{"compound": "isolated neutral Hf–Ir atom pair", "system": "lowest state found, E(AB) − E(A) − E(B)", "method": "scalar-relativistic r²SCAN", "remark": "not checked against measurements; lacks spin-orbit coupling, which matters here", "interatomic potential at 1.1 Å [eV]": 161.2, "interatomic potential at 1.2 Å [eV]": 95.82, "interatomic potential at 1.3 Å [eV]": 55.70, "interatomic potential at 1.4 Å [eV]": 30.88, "interatomic potential at 1.5 Å [eV]": 15.52, "interatomic potential at 1.6 Å [eV]": 6.049}
{"compound": "iron substituted for titanium at the head-to-tail 90° (101) domain boundary in tetragonal PbTiO₃", "system": "defect charge -1, position (0.5, 0.5, 0.5) in the cell of the nonpolar reference structure, wall area per defect 89 Å²", "method": "LDA on r²SCAN+rVV10 geometries", "remark": "not checked against measurements; the periodic cell distorts the wall's potential step; uncorrected for its images' field, which can attract the wall", "domain-wall binding energy of the defect (positive = bound) [eV]": 0.044, "absolute energy difference between the two domains [eV]": 0.007}
{"compound": "a-InGaO (In:Ga = 1:2)", "system": "Ga atom (bonded to 5 O; 3.93 Å from the defect) at interstitial H (charge +1; as a hydroxyl; nearest metals Ga at 2.5 Å, Ga at 2.6 Å, In at 2.7 Å, Ga at 2.7 Å and In at 2.9 Å)", "method": "HSE06 on r²SCAN geometries", "remark": "such values missed their lab check; a learned potential made the glass; includes a lasting rearrangement of the glass", "C_Q (e²qQ/h) of ⁷¹Ga [MHz]": 19.3}
{"compound": "the reaction CHNH* → CNH* + H* on Ni(111)", "method": "r²SCAN+rVV10//rev-vdW-DF2", "remark": "not checked against measurements", "ΔE_rxn (species adsorbed separately) [eV]": 0.00}